Simulation summary

ZnRh₄La₂Ge₃ (C222, no. 21)
functional: r²SCAN
density of states N(E) averaged over approximately EF ± 0.4 eV: 0.579 states/eV per atom

Sn₃Ti₂Se₁₀ (P1̄, no. 2), Ge-for-Sn substitution (GeSn) (site 2 of 2), 1 out of 6
functional: r2SCAN+D3(BJ)
density of states N(E) averaged over approximately EF ± 0.4 eV: 0.266 states/eV per atom

ordered PtSe₁.₈Te₀.₂ (P1, no. 1), neutral Pt-on-Se antisite defect (PtSe) (site 7 of 9), 30 atoms/cell
functional: TASK
density of states N(E) averaged over approximately EF ± 0.4 eV: 0.141 states/eV per atom

GaZn₂Ir₂ (P4/mbm, no. 127), Sn-for-Zn substitution (SnZn), 1 out of 12
functional: HSE12s
density of states N(E) averaged over approximately EF ± 0.4 eV: 0.214 states/eV per atom

Ta₃HfC₂As₂ (P3m1, no. 156)
functional: r²SCAN
density of states N(E) averaged over approximately EF ± 0.4 eV: 0.253 states/eV per atom

GaMg₃Ca₂ (R3̄m, no. 166), Si-for-Ga substitution (SiGa), with 12.5% silicon
functional: HSE
density of states N(E) averaged over approximately EF ± 0.4 eV: 0.513 states/eV per atom

La3TiSb5 (P63/mcm), As substituting for Sb (8-fold site), 1 in 20
functional: GGA-PBEsol
density of states N(E) averaged over approximately EF ± 0.4 eV: 0.390 states/eV per atom

Ga₂Au₂HfLa (Amm2, no. 38)
functional: GGA-PBEsol
density of states N(E) averaged over approximately EF ± 0.4 eV: 0.612 states/eV per atom

La2PdNi3As4 (P-4m2), neutral As-on-Ni antisite (4-fold site), 30-atom cell
functional: GGA-PBEsol
density of states N(E) averaged over approximately EF ± 0.4 eV: 0.418 states/eV per atom

Al₂CaSi₂ (P6₃/mmc, no. 194), Ge-for-Si substitution (GeSi), 1 out of 12
functional: SOGGA
density of states N(E) averaged over approximately EF ± 0.4 eV: 0.218 states/eV per atom

VWNb₂S₈ (Pmm2, no. 25)
functional: r2SCAN+D3(BJ)
density of states N(E) averaged over approximately EF ± 0.4 eV: 0.316 states/eV per atom
maximum local spin moment: 1.231 μ_B

Cu₂YMg₂Ge₂ (R3̄m, no. 166), As-for-Ge substitution (AsGe), 1 out of 14
functional: HSE
density of states N(E) averaged over approximately EF ± 0.4 eV: 0.176 states/eV per atom

Ni₂Pt₃Co₂ (R3m, no. 160), Au-for-Pt substitution (AuPt) (next to 3 Ni and 9 Pt), with 16.7% gold
functional: r²SCAN
density of states N(E) averaged over approximately EF ± 0.4 eV: 0.938 states/eV per atom
spin polarization ratio near the Fermi energy: -65.81 %
cell spin magnetic moment: 12.47 μ_B
maximum local spin moment: 2.048 μ_B

Sc₅As₃ (P6₃/mcm, no. 193), neutral vacant Sc site (VSc) (8-fold site), 48 atoms/cell
functional: r2SCAN+SOC
density of states N(E) averaged over approximately EF ± 0.4 eV: 0.691 states/eV per atom

V (vanadium) (Im3̄m, no. 229)
functional: HSE12s
density of states N(E) averaged over approximately EF ± 0.4 eV: 1.369 states/eV per atom

Cu₃Hf₅ (P4/mmm, no. 123), neutral Hf-on-Cu antisite defect (HfCu) (13-fold site), 32 atoms/cell
functional: r2SCAN+SOC
density of states N(E) averaged over approximately EF ± 0.4 eV: 0.775 states/eV per atom

AlLaGe₂ (P3̄m1, no. 164)
functional: GGA-PBEsol
density of states N(E) averaged over approximately EF ± 0.4 eV: 0.363 states/eV per atom
modulus of rigidity (Hill average): 28.27 GPa
Hill Young's modulus EH: 75.12 GPa
elastic stiffness coefficient c11: 103.7 GPa
elastic stiffness coefficient c12: 66.81 GPa
elastic stiffness coefficient c13: 49.77 GPa

Fe3CoNi4 (R3m)
functional: GGA-PBEsol
density of states N(E) averaged over approximately EF ± 0.4 eV: 1.342 states/eV per atom
spin polarization ratio near the Fermi energy: -23.26 %
maximum local spin moment: 2.447 μ_B

PdPt₅V₄ (P4/mmm, no. 123), Ir-for-Pt substitution (Ir_Pt) (site 3 of 3), with 10% iridium
functional: DFT-LDA
density of states N(E) averaged over approximately EF ± 0.4 eV: 0.849 states/eV per atom

Zn₂Hf₃Y₂ (R3m, no. 160), Ga-for-Zn substitution (GaZn) (next to 4 Hf, 4 Y and 3 Zn), 1 out of 8
functional: HISS
density of states N(E) averaged over approximately EF ± 0.4 eV: 0.526 states/eV per atom

Co₃Fe₃Mn₂Hf₄ (P1̄, no. 2)
functional: HISS
density of states N(E) averaged over approximately EF ± 0.4 eV: 0.302 states/eV per atom
spin polarization ratio near the Fermi energy: 22.43 %
maximum local spin moment: 3.464 μ_B

Ca2S (R-3m), neutral Ca vacancy (3-fold site), 24-atom cell
functional: r2SCAN-L
density of states N(E) averaged over approximately EF ± 0.4 eV: 0.413 states/eV per atom

AlZnTi₂ (P4/mmm, no. 123)
functional: HSE
density of states N(E) averaged over approximately EF ± 0.4 eV: 0.689 states/eV per atom

Zr6Bi2As (P31m), P substituting for Bi, 1 in 6
functional: r²SCAN
density of states N(E) averaged over approximately EF ± 0.4 eV: 0.726 states/eV per atom

Ga₈N₃As₄Sb (P3m1, no. 156), Si-for-As substitution (SiAs) (site 2 of 4), with 25% silicon
functional: r²SCAN
density of states N(E) averaged over approximately EF ± 0.4 eV: 0.141 states/eV per atom

RhIr (P4/mmm, no. 123)
functional: GGA-PBEsol
density of states N(E) averaged over approximately EF ± 0.4 eV: 1.148 states/eV per atom

Cd2Zn4S2TeSe3 (C2)
functional: DFT-LDA
density of states N(E) averaged over approximately EF ± 0.4 eV: 0.054 states/eV per atom

Al₄MoTi (I4̄m2, no. 119), Mn-for-Mo substitution (MnMo), 1 out of 4
functional: HISS
remark: doubtful: the cell isn't fully relaxed
density of states N(E) averaged over approximately EF ± 0.4 eV: 0.341 states/eV per atom
spin polarization ratio near the Fermi energy: -0.50 %
cell spin magnetic moment: 4.198 μ_B
maximum local spin moment: 4.066 μ_B

NiTeS2 (R-3m)
functional: r2SCAN+SOC
density of states N(E) averaged over approximately EF ± 0.4 eV: 0.700 states/eV per atom

FeZr₃Si₃ (C2/m, no. 12)
functional: GGA-PBEsol
density of states N(E) averaged over approximately EF ± 0.4 eV: 0.541 states/eV per atom

Zn₇Ir₅Sr (C2, no. 5), Mg-for-Zn substitution (MgZn) (next to 4 Ir and 6 Zn), 1 out of 14
functional: GGA-PBEsol
density of states N(E) averaged over approximately EF ± 0.4 eV: 0.580 states/eV per atom

Y₅BSe₄ (I4/m, no. 87), neutral vacant B site (VB), 40 atoms/cell
functional: GGA-PBEsol
density of states N(E) averaged over approximately EF ± 0.4 eV: 0.350 states/eV per atom